DFT results

r2SCAN predicts that LiRuTeO6 in P42nm has an energy above the hull (EAH) of 2 meV atom⁻¹, a cohesive energy per atom of 4.28 eV/atom, a density ρ of 5.78 g/cc and a DFT+SOC formation energy of -1.252 eV/atom.
r²SCAN+rVV10 predicts that RbBiSn2Cl8 in P-1 has a mean Bader charge on rubidium atoms of 0.88 e, a mean Bader charge on bismuth atoms of 1.78 e, a mean Bader charge on tin atoms of 1.34 e and a mean Bader charge on chlorine atoms of -0.67 e.
r2SCAN predicts that VMo3 in Fm-3m has a mean Bader charge on vanadium atoms of 0.74 e and a mean Bader charge on molybdenum atoms of -0.25 e.
r²SCAN+rVV10 predicts that La2NiRhBi4 in P-4m2 has a D(E_F) of 0.73 per eV per atom.
r²SCAN shifted to the HSE06 gap predicts that HoSeF in Pnma has a zero-frequency electronic refractive index of 2.24, a high-frequency relative permittivity of 5.00, an index of refraction at 589 nm of 2.36, an optical birefringence (λ → ∞) of 0.147, a Δn at 589 nm of 0.163 and an Abbe's number of 14.
r2SCAN gives Na3BiCr2S6 in C2/m a formation enthalpy of -1.09 eV/atom.
r2SCAN gives NiRh5Se8 in F-43m an abs. cross section per particle volume (small sphere in water, 400–700 nm) of 16 μm²/μm³ and an abs. cross section per particle volume (small sphere in water, 700–1350 nm) of 6.8 μm²/μm³.
r²SCAN+U gives Cs2MnV2O6Br2 in Cmm2 a 5p orbital population per Cs atom (occupied states) of 6.0, an occupied Cs 5p band center relative to the valence band maximum of -6.83 eV, a 3d orbital population per Mn atom (occupied states) of 5.1, an occupied Mn 3d band center relative to the valence band maximum of -2.56 eV, a 3d orbital population per V atom (occupied states) of 2.9 and an occupied V 3d band center relative to the valence band maximum of -4.17 eV.
r2SCAN gives AcMnOsGe2 in I-4m2 a calculated bandgap energy of 0.00 eV.
r2SCAN gives Sc2Ir4AlSi3 in P-4m2 a Sc 3d PDOS at E_F (states/eV/Sc atom) of 1.08, an Ir 5d PDOS at E_F (states/eV/Ir atom) of 0.45, an Al 3p PDOS at E_F (states/eV/Al atom) of 0.52 and a Si 3p PDOS at E_F (states/eV/Si atom) of 0.42.
r²SCAN+rVV10 predicts that Rb3CePu3S8 in R-3m has a 5f orbital population per Pu atom (occupied states) of 5.2, a DOS-weighted average of E − E_F over occupied Pu 5f states of -1.13 eV, a 3p orbital population per S atom (occupied states) of 4.7 and a DOS-weighted average of E − E_F over occupied S 3p states of -2.77 eV.
r2SCAN predicts that Pd8Ga2Te in C2/m has a CIE 1976 lightness of 79, a CIE a* of 0.00, a CIELAB b* of 5 and a CIELAB chroma of 5.
r²SCAN+rVV10 predicts that C14H14CuN4O6 in P-1 has a bulk modulus B of 17 GPa.
r²SCAN+rVV10 predicts that RbAgCl2 in Cmcm has a V_zz at the Rb nucleus of 1.84 ×10²¹ V/m², a rubidium electric field gradient (EFG) asymmetry parameter of 0.92, a magnitude of C_Q(Rb) of 5.93 MHz, a highest NQR transition frequency for Rb of 3.36 MHz, a V_zz at the Ag nucleus of 4.94 ×10²¹ V/m² and a silver electric field gradient (EFG) asymmetry parameter of 0.42.
r²SCAN+rVV10 predicts that Ni2MnTe3 in P21/m has a NN Ni–Te separation of 2.50 angstrom and a NN Ni–Mn separation of 2.68 angstrom.
r²SCAN+U predicts that Gd2V2O7 in Fd-3m has a magnitude of C_Q(V) of 10.1 MHz and a highest NQR transition frequency for V of 2.17 MHz.